DFT results

orthorhombic Mn2Sc2S5 (#20) | r²SCAN+rVV10 | net magnetization: 0.00 μB per atom
Ruddlesden-Popper Sr3Fe2O6 | HSE06 | computed band gap Eg: 3.32 eV
CaCdVO3Te (P1) | r2SCAN | average volume per atom: 18.3 Å^3/atom
orthorhombic BiAlRuTe5 (#62) | r²SCAN+rVV10 | average volume per atom: 29.3 Å^3/atom
Sb (Imma) | r²SCAN+D4 | net magnetization: 0.00 μB per atom
tetragonal FeIr3 (#139) | r2SCAN | ρ: 19.05 g/cm^3 | E_hull (compound itself excluded from the hull): 16 meV/atom | E_coh per atom: 6.61 eV/atom | total DOS at the Fermi energy: 0.62 per eV per atom [experimental value: FeIr3 (chengdeite, Pm-3m): density 19.3 g/cm³ (X-ray density)]
cubic MnCu4Sn (#216), double counting: fixed, bands: r2scan, kelvin: 600 | r²SCAN+DMFT at 600 K with a fixed double counting | relative DMFT spectral weight of the magnetic ions at the poorer gap edge (taken as 0 for no gap or a gap set by a wide band): 0.00 % | DMFT lasting moment m averaged over the Mn sites: 3.78 μ_B
monoclinic CoAl2Se4 (#11) | r²SCAN+rVV10 | average volume per atom: 22.6 Å^3/atom
cubic Pd2HgPb (#225) | r²SCAN+rVV10 | computed band gap Eg: 0.00 eV
tetragonal Ca2SiO4 (#123) | r2SCAN | ρ: 3.86 g/cm^3 | E_hull (compound itself excluded from the hull): 185 meV/atom | E_coh per atom: 6.03 eV/atom [experimental value: Ca2SiO4 (phase not stated): density 3.28 g/cm³ (293 K)]
Zn3HfPN5 (Cmc21) | r²SCAN+rVV10 | ΔEf: -0.83 eV/atom
CO2 (Pa-3) | r2SCAN | net magnetization: 0.00 μB per atom
SnS (P213) | r²SCAN+rVV10 | ΔEf: -0.47 eV/atom [experimental value: SnS (Pnma): formation enthalpy -100 kJ/mol, or -0.5182 eV/atom (298 K)]
PtTiF4 (P21/c) | r²SCAN+U | ΔEf: -2.89 eV/atom
triclinic C14H6N6Se (#2) | G0W0 with the Bethe-Salpeter equation (from r²SCAN) | computed optical gap E_opt from G_0W_0 plus the Bethe-Salpeter equation: 1.12 eV | G0W0-BSE energy of the first direct exciton: 1.16 eV | computed exciton binding energy Eb accounted for in the optical band gap: 0.56 eV
(0001)-oriented rhombohedral Mg2HfZrO6 surface (#146) | r2SCAN | surface energy per unit area: 1.07 J m⁻²